First-principles data

PBEsol ΔSCF on r2SCAN+rVV10 geometries predicts that a C atom (in C3H8O3V; bonded to H, O and 2 C) of the adsorbed product of the step O-VO(OiPr)2* + H2O → O-VO(OH)(OiPr)* + iPrOH (earlier: VO(OiPr)3 binds at O-H and loses OiPr as iPrOH) on SiO2(101) (α-cristobalite, single SiOH: 4.9 nm⁻²) (coverage 0.61 per nm²) (remark: its lab check passed, but had no case like this; the product may have lower forms) has a core-level C 1s binding energy (from the vacuum level of the adsorbate-free surface, calibrated to one measured line) of 292.17 eV.

PBEsol ΔSCF on r2SCAN+rVV10 geometries gives a C atom (in CHF2; bonded to H and 2 F, and to O of the surface) of reacted CF2 (turned into CHF2 (with H from the slab, on O)) on O-terminated TiN(111) (1 ML of O on the sites of the next N layer, with H on one third of the O atoms) (coverage 1.08 per nm²) (remark: its lab check passed, but had no case like this; an idealized termination; other products may be lower) a core-level C 1s binding energy (from the Fermi level, calibrated to one measured line) of 291.16 eV.

PBEsol ΔSCF on r2SCAN+rVV10 geometries predicts that a C atom (in C9H15Pt; bonded to 3 H and Pt; 5.8 Å above the adsorbate-free surface's top heavy atom; one of 2 alike) of the adsorbed product of the step Pt(MeCp)Me3 → C9H15Pt* + H* (Pt(MeCp)Me3 dissociates at a C-H bond of the ring's methyl) on bare (111)-oriented platinum surface (coverage 0.94 per nm²) (remark: its lab check passed, but had no case like this; the program warned about the relaxation's electronic state; the product may have lower forms; a charge-transfer final state, so the main line may lie higher) has a core-level C 1s binding energy (from the Fermi level, calibrated to one measured line) of 283.92 eV.

HSE06 ΔSCF on r2SCAN+rVV10 geometries predicts that a C atom (bonded to H, O and 2 C) of intact adsorbed AlMe2(OiPr) on (NH2 + H)/Si(100)-(2×1) (one pair per dimer, all NH2 on one side of the row) (coverage 0.85 per nm²) (remark: its lab check passed, but had no case like this) has a core-level C 1s binding energy (from the vacuum level of the adsorbate-free surface, calibrated to one measured line) of 290.11 eV.

PBEsol ΔSCF on r2SCAN+rVV10 geometries gives a C atom (bonded to 3 H and C) of intact adsorbed EtOH on fluorinated anatase TiO2 (101), terminal F density 5.2 nm⁻², bridging F density 5.2 nm⁻² (coverage 0.86 per nm²) (remark: its lab check passed, but had no case like this) a core-level C 1s binding energy (from the vacuum level of the adsorbate-free surface, calibrated to one measured line) of 291.15 eV.

PBEsol ΔSCF on r2SCAN+rVV10 geometries predicts that a C atom (bonded to 3 H and Si; one of 3 alike) of intact adsorbed SiMe3(OH) on Ru(0001)-(2×2) with 0.25 ML of O in hcp sites (coverage 0.99 per nm²) (remark: its lab check passed, but had no case like this; the hole is probably overscreened in this small cell) has a core-level C 1s binding energy (from the Fermi level, calibrated to one measured line) of 283.99 eV.

PBEsol ΔSCF on r2SCAN+rVV10 geometries gives a C atom (in C3H8HfN; bonded to 2 H, N and C) of the adsorbed product of the step O-H* + (O)2Hf(NEtMe)2* → (O)3Hf(NEtMe)* + HNEtMe (earlier: Hf(NEtMe)4 binds at O-H and loses NEtMe as HNEtMe, then the grafted group loses NEtMe as HNEtMe to another O-H) on surface-hydroxylated m-HfO2(001) (7.6 OH_br/nm²) (coverage 0.95 per nm²) (remark: its lab check passed, but had no case like this; the product may have lower forms) a core-level C 1s binding energy (from the vacuum level of the adsorbate-free surface, calibrated to one measured line) of 290.77 eV.

PBEsol ΔSCF on r2SCAN+rVV10 geometries predicts that a C atom (bonded to 3 H and C; C-C 1.53 Å) of intact adsorbed ZnEt2 on beta-Si3N4 (10-10) (clean surface) (coverage 0.76 per nm²) (remark: its lab check passed, but had no case like this; at best metastable, as a reacted form is lower) has a core-level C 1s binding energy (from the vacuum level of the adsorbate-free surface, calibrated to one measured line) of 289.17 eV.

PBEsol ΔSCF on r2SCAN+rVV10 geometries gives a C atom (in C5H5; bonded to H and 2 C, and to 2 Mo of the surface; one of 4 alike) of the adsorbed product of the step CoCp2 → Co(C5H5)* + C5H5* on bare (110)-oriented molybdenum surface (coverage 0.89 per nm²) (remark: its lab check passed, but had no case like this; the product may have lower forms) a core-level C 1s binding energy (from the Fermi level, calibrated to one measured line) of 284.41 eV.

HSE06 ΔSCF on r2SCAN+rVV10 geometries gives a C atom (bonded to O and Co; one of 2 alike) of intact adsorbed CoCp(CO)2 on bare MgO(100) (coverage 0.71 per nm²) (remark: its lab check passed, but had no case like this; less sure, as electrons probably drifted into a level that the hole pulls down) a core-level C 1s binding energy (from the vacuum level of the adsorbate-free surface, calibrated to one measured line) of 292.89 eV.

RPBE ΔSCF on r2SCAN+rVV10 geometries predicts that a C atom (bonded to 3 H and N; one of 8 alike) of intact adsorbed Zr(NMe2)4 on bare Cu(111) (coverage 0.67 per nm²) (remark: its lab check passed, but had no case like this) has a core-level C 1s binding energy (from the Fermi level, calibrated to one measured line) of 285.55 eV.

PBEsol ΔSCF on r2SCAN+rVV10 geometries predicts that a C atom (in CH3O; bonded to 3 H and O) of the adsorbed product of the step MeOH → OMe* + H* (MeOH dissociates at a bond to H) on bare Ge(100), with buckled dimers (p(2×2)) (coverage 0.78 per nm²) (remark: the product may have lower forms) has a core-level C 1s binding energy (from the vacuum level of the adsorbate-free surface, calibrated to one measured line) of 290.51 eV.